Crystal  Symmetry  Functional  Remark  Result
Ca5Zn2In  I4/mcm  r2SCAN meta-GGA  -  local magnetic moment on In 0.09 μB
FeCo2RhN  P4/mmm  r2SCAN meta-GGA  -  average QTAIM atomic volume of Fe 9.5 Å3; average QTAIM atomic volume of Co 9.9 Å3; average QTAIM atomic volume of Rh 16.9 Å3; average QTAIM atomic volume of N 8.1 Å3
Cs2CuAs  Cmcm  r2SCAN+rVV10  -  Cs-site Vzz -6.47 ×10²¹ V/m²; (Vxx − Vyy)/Vzz at the Cs site 0.13; unsigned quadrupole coupling constant (QCC) of Cs 0.536 MHz; highest-frequency Cs NQR line 0.115 MHz; Cu-site Vzz -9.57 ×10²¹ V/m²; (Vxx − Vyy)/Vzz at the Cu site 0.16
V3PdCu  I4mm  r2SCAN meta-GGA  -  modulus of rigidity 56.3 GPa; E-modulus 151 GPa; Poisson's ratio 0.34; crystallographic density Dx 7.99 g/cm³; bulk modulus 159 GPa; universal elastic anisotropy (AU) 1.4
AuSbOS  P21  r2SCAN meta-GGA  -  V/N 24 Å³/atom
GeIrS  P21/c  r2SCAN meta-GGA  -  B/G ratio 1.60; compressional wave velocity 5.40 km s⁻¹; shear wave velocity 3.15 km s⁻¹; Debye sound velocity vD 3.50 km s⁻¹; TD 408 K; minimum phonon thermal conductivity 1.0 W/mK
NbSe2I2  C2/m  r2SCAN+rVV10 shifted to the HSE06 gap  -  refractive index (589 nm, 40° from c) 2.73; nb(589 nm) 3.10; n (λ = 589 nm, E at 20° to a) 3.21
Ba2IrPtSn4  Amm2  r2SCAN meta-GGA  -  orbital-resolved DOS at EF for Ba 5d (eV⁻¹ per Ba atom) 0.35; orbital-resolved DOS at EF for Ir 5d (eV⁻¹ per Ir atom) 0.50; orbital-resolved DOS at EF for Pt 5d (eV⁻¹ per Pt atom) 0.21; orbital-resolved DOS at EF for Sn 5s (eV⁻¹ per Sn atom) 0.044; orbital-resolved DOS at EF for Sn 5p (eV⁻¹ per Sn atom) 0.35
Sr5Mg4Ag  P4/mmm  r2SCAN meta-GGA  -  λ_dip (reflectance) 670 nm; reflectivity at the dip 46 %
NbNi4Pd  F-43m  r2SCAN meta-GGA  -  V/N 12 Å³/atom
La3CoCu  P-1  r2SCAN meta-GGA  -  orbital-resolved DOS at EF for La 5d (eV⁻¹ per La atom) 0.93; orbital-resolved DOS at EF for La 4f (eV⁻¹ per La atom) 0.088; orbital-resolved DOS at EF for Co 3d (eV⁻¹ per Co atom) 0.54; orbital-resolved DOS at EF for Cu 3d (eV⁻¹ per Cu atom) 0.065
Pd5AgBi2  I4/mmm  r2SCAN meta-GGA  -  Bi 6p orbital occupancy per atom 3.0; centre of gravity of the occupied Bi 6p states with respect to the Fermi energy -4.02 eV
Y2RhIrAl4  Amm2  r2SCAN meta-GGA  -  Y 4d orbital occupancy per atom 2.0; centre of gravity of the occupied Y 4d states with respect to the Fermi energy -2.47 eV; Rh 4d orbital occupancy per atom 8.5; centre of gravity of the occupied Rh 4d states with respect to the Fermi energy -2.84 eV; Ir 5d orbital occupancy per atom 8.2; centre of gravity of the occupied Ir 5d states with respect to the Fermi energy -3.02 eV
CsTl2Bi  Pmmn  r2SCAN+rVV10  -  orbital-resolved DOS at EF for Tl 6s (eV⁻¹ per Tl atom) 0.007; orbital-resolved DOS at EF for Tl 6p (eV⁻¹ per Tl atom) 0.098; orbital-resolved DOS at EF for Bi 6s (eV⁻¹ per Bi atom) 0.009; orbital-resolved DOS at EF for Bi 6p (eV⁻¹ per Bi atom) 0.039
Fe3Ni6Ga  P21/m  r2SCAN meta-GGA  -  (ρλ)_max (worst transport axis) 15.7 ×10⁻¹⁶ Ω m²; spin polarization of the current 80 %
Sr3NiInO6  C2/c  HSE06 hybrid DFT  -  computed VBM–CBM gap 2.3 eV
La3GaSb  P21/m  r2SCAN+rVV10  -  Ga 4p orbital occupancy per atom 2.2; centre of gravity of the occupied Ga 4p states with respect to the Fermi energy -1.43 eV; Sb 5s orbital occupancy per atom 1.5; centre of gravity of the occupied Sb 5s states with respect to the Fermi energy -9.17 eV; Sb 5p orbital occupancy per atom 3.6; centre of gravity of the occupied Sb 5p states with respect to the Fermi energy -2.49 eV
RbFeTeO6  P312  r2SCAN+U  -  Te-site Vzz 2.85 ×10²¹ V/m²; (Vxx − Vyy)/Vzz at the Te site 0.00; O-site Vzz -10.5 ×10²¹ V/m²; (Vxx − Vyy)/Vzz at the O site 0.83; unsigned quadrupole coupling constant (QCC) of O 6.52 MHz; highest-frequency O NQR line 1.77 MHz
Y3Al2Ge4  P-1  r2SCAN meta-GGA  -  Ge 4p orbital occupancy per atom 3.0; centre of gravity of the occupied Ge 4p states with respect to the Fermi energy -3.44 eV
TlAgPuCl5  C2/c  HSE06 hybrid DFT  -  computed minimum vertical gap between the valence and conduction bands 3.49 eV
BiAl(PO4)2  C2/m  r2SCAN shifted to the HSE06 gap+SOC  -  refractive index in the long-wavelength limit 1.85; clamped-ion dielectric permittivity ε(∞) 3.42; RI at 589 nm 1.89; long-wavelength Δn 0.080; birefringence Δn at 589 nm 0.084; reciprocal dispersive power 32
double perovskite Eu2MgIrO6  -  r2SCAN meta-GGA  -  average Bader charge of Eu 1.95 e; average Bader charge of Mg 1.76 e; average Bader charge of Ir 1.88 e; average Bader charge of O -1.26 e
Na5VCl8  Cmmm  HSE06 hybrid DFT  -  largest unsigned sphere-projected magnetic moment among vanadium sites 1.77 μB
Y2MgAu4Al3  P-4m2  r2SCAN meta-GGA  metallic, and in good metals electrons carry most of the heat  B/G ratio 3.36; compressional wave velocity 3.99 km s⁻¹; shear wave velocity 1.84 km s⁻¹; Debye sound velocity vD 2.07 km s⁻¹; TD 228 K; minimum phonon thermal conductivity 0.58 W/mK